regular As-As bond with added H and OH near the interface of Al2O3 on As-terminated In0.5Ga0.5As(001), 1.2 Å deep in In₀.₅Ga₀.₅As, interface 1, top As-terminated In₀.₅Ga₀.₅As(001)/Al₂O₃ interface by HSE (remark: one site in one model) → net spin moment (charge state -1) 1 μB, largest Hirshfeld spin of one atom, on As (charge state -1) 0.36 μB
As dangling bond (backed by two Ga and one Al) with added OH near the interface of Al2O3 on As-terminated GaAs(001), within GaAs at 1.0 Å from interface 2, formed by Al₂O₃ and the lower GaAs(001) surface terminated by arsenic by HSE (remark: one site in one model; the passivant also bonds to other atoms) → net spin moment (charge state 0) 0.00 μB
interstitial C near the interface of SiO2 on the polar faces of 4H-SiC (model 3), 1.5 Å into the 4H-SiC from interface 1, the Si face, (0001), of 4H-SiC against SiO2, bonded to 2 C + 1 Si at charge +2, bonded to 1 C + 3 Si at charge -2 by HSE (remark: one site in one model; its depth differs with its charge) → net spin moment (charge state -1) 1 μB, length of the C atom's shortest bond, to C (charge state -1) 1.483 Å, intrinsic atomic orbital (IAO) charge of the C atom (charge state -1) -0.70 e, largest Hirshfeld spin of one atom, on C (charge state -1) 0.51 μB
one Se atom on a suspended h-BN monolayer with a N-centred tetravacancy (the N and its three nearest neighbours removed), at the saddle point for passage through the sheet by HSE06-D3(BJ) on r²SCAN+rVV10 geometries (remark: bonds of the sheet break open; the top is no saddle, but the path's highest minimum) → net spin moment 0.00 μB, size of the largest atomic moment that opposes the main one (in its PAW sphere) 0.57 μB, size of the largest atomic moment (in its PAW sphere) 0.57 μB, calculated gap between the filled and empty levels at Γ (in a periodic sheet of 68 atoms) 1.49 eV
interstitial hydrogen close to the interface between pseudomorphic Al₀.₂₅Ga₀.₇₅As and GaAs(001), 0.1 Å inside GaAs from interface 1, neighbours 1 As + 1 Ga (charge +1) and 1 Ga (charge -1) by HSE (remark: one site in one model) → net spin moment (charge state +1) 0.00 μB, length of the H atom's shortest bond, to As (charge state +1) 1.527 Å, intrinsic atomic orbital (IAO) charge of the H atom (charge state +1) -0.05 e
In vacancy near the Al₂O₃/InP(001) interface with In termination, 0.2 Å from interface 1 toward the InP bulk, top cation-terminated (001) InP/Al₂O₃ boundary, bonds to 3 O + 2 P by HSE (remark: one site in one model) → net spin moment (charge state +3) 0.00 μB, shortest distance across the vacancy, O-P (charge state +3) 1.50 Å
regular Si atom (as a self-trapping site) near the interface of nitrided SiO2 on Si(001), 2.8 Å from interface 1 in a-SiO₂, coordinated by 2 N and 2 O by HSE (remark: one site in one model) → net spin moment (charge state 0) 0.00 μB
single F atom on free-standing graphene with a divacancy whose 4 edge carbons are substituted by N, atom at the site where it lands by RPBE-D3(0) on r²SCAN+rVV10 geometries (remark: the spin state depends on the k-mesh) → net spin moment 0.96 μB